Within DFT (PBEsol), a (001) slab of ScAu$_4$ (I4/m) (6.0 Å film) is found to have a surface energy of 1.5 J/m^2.

The (11-20) surface of Y3C2 (R-3m) (5.4 Å film) was studied in DFT (PBEsol), where its surface energy equals 1.6 J/m^2.

A (100) slab of Nb$_2$Rh (I4/mcm) (6.2 Å film) was studied in SevenNet-0 (machine-learned potential), where its surface energy equals 2.1 J/m^2.

Within r2SCAN meta-GGA, the (010) surface of Sr2AgAl (P21/m) (9.3 Å film) is found to have a surface energy of 0.7 J/m^2.

Within r2SCAN meta-GGA, a (100) slab of MoRuGe$_4$ (P2$_1$/m) (12.6 Å film) is found to have a surface energy of 1.2 J/m^2.

Within optPBE-vdW, the (100) surface of SrAgZn2In (Imm2) (6.5 Å film) (remark: doubtful: it includes the strain energy of another functional's geometry) is found to have a surface energy of 0.8 J/m^2.

A (10$\bar{1}$1) slab of SrTa$_2$O$_6$ (P$\bar{3}$1m) (10.4 Å film) was studied in r2SCAN meta-GGA, where its surface energy equals 0.8 J/m^2.

A (010) slab of Ti$_2$N$_2$S (Cmc2$_1$) (8.9 Å film) was studied in optPBE-vdW (remark: doubtful: it includes the strain energy of another functional's geometry), where its surface energy equals 1.3 J/m^2.